DFT results

crystal; case; functional; remark; shortest N-C bond distance [Å]; maximum bond distance r_max(N–C) [Å]; N-Hf bond distance [Å]; height z (z = 0 at the top heavy atom of the adsorbate-free surface) [Å]
α-quartz SiO2(0001) with 9.7 geminal silanols per nm²; "N atom (in C11H25HfN3; bonded to 2 C and Hf) of reacted HfCp(NMe2)3 (turned into C11H25HfN3 (with H2 from the slab, on O)), coverage 0.70 per nm²"; r²SCAN+rVV10; other products may be lower; 1.45; 1.46; 2.07; 3.9